{"compound": "triclinic Hf2TiSe3S3", "space_group": "P1, triclinic", "method": "HSE06+D3(BJ)", "calculated minimum direct energy gap [eV]": 1.498}
{"compound": "Os4Si3Ge", "space_group": "R3", "system": "on the lattice of V4Si3Ge", "method": "LDA", "calculated minimum direct energy gap [eV]": 0.510}
{"compound": "orthorhombic Cd2MgSe3", "space_group": "Imm2, orthorhombic", "method": "r²SCAN", "calculated minimum direct energy gap [eV]": 1.704}
{"compound": "orthorhombic RbCN", "space_group": "Pmmn, orthorhombic", "method": "LDA", "calculated minimum direct energy gap [eV]": 5.068}
{"compound": "rhombohedral Zn7Se5Te2", "space_group": "R3m, rhombohedral", "method": "HSE06", "calculated minimum direct energy gap [eV]": 1.512}
{"compound": "tetragonal CsBe4P3", "space_group": "P4/mmm, tetragonal", "system": "-1% uniaxial strain along [100]", "method": "LAK", "calculated minimum direct energy gap [eV]": 1.252}
{"compound": "tetragonal Ca4ZnO5", "space_group": "I4, tetragonal", "system": "+5.4% shear strain between [001] and [110]", "method": "PBEsol+U", "calculated minimum direct energy gap [eV]": 3.163}
{"compound": "orthorhombic Zr2TiPt3GeSi2", "space_group": "Imm2, orthorhombic", "system": "+0.75% shear strain between [010] and [001]", "method": "r²SCAN", "calculated minimum direct energy gap [eV]": 1.567}
{"compound": "rhombohedral Pb3HgSe3Te", "space_group": "R3m, rhombohedral", "method": "HSEsol", "calculated minimum direct energy gap [eV]": 0.889, "orientationally averaged effective hole mass (harmonic average) [mₑ]": 0.537}
{"compound": "Hg3ZnSe2Te2", "space_group": "Amm2", "system": "on the lattice of Cd3ZnSe2Te2", "method": "HISS", "calculated minimum direct energy gap [eV]": 0.536}
{"compound": "tetragonal Rb2SeCl4IBr", "space_group": "I4mm, tetragonal", "system": "+2.4% biaxial strain in the (110) plane", "method": "SCAN+rVV10", "calculated minimum direct energy gap [eV]": 2.198}
{"compound": "LiBaBi", "space_group": "P63/mmc", "system": "on the lattice of LiBaSb", "method": "evGW0@r²SCAN", "calculated minimum direct energy gap [eV]": 1.272}
{"compound": "rhombohedral BaAs2B2O7", "space_group": "R32, rhombohedral", "method": "GGA-PBEsol", "calculated minimum direct energy gap [eV]": 4.036}
{"compound": "orthorhombic ordered Zr0.5Ti0.5SiO4", "space_group": "Immm, orthorhombic", "method": "DD-RSH-CAM+SOC", "calculated minimum direct energy gap [eV]": 4.209}
{"compound": "tetragonal ordered Sn0.5Ge0.5O", "space_group": "P4/nmm, tetragonal", "system": "+1% uniaxial strain along [100]", "method": "OFR2", "calculated minimum direct energy gap [eV]": 1.978}
{"compound": "monoclinic Cd3Ga3As3SeS2", "space_group": "Cm, monoclinic", "method": "PBE0", "calculated minimum direct energy gap [eV]": 1.934}